DFT results

When rhombohedral Ba₄Mn₃ScO₁₂ in #166 (at 600 K) is calculated with r2SCAN+U, the frequency below which heat is carried (50%) is 57 cm-1 and the frequency below which heat is carried (90%) is 220 cm-1.